zinc-blende CdTe, Al substituting for Cd (AlCd); r2SCAN+rVV10; d_min(Al–Te), q = +1 2.65 Å; off-center displacement of Al (charge state +1) 0.02 Å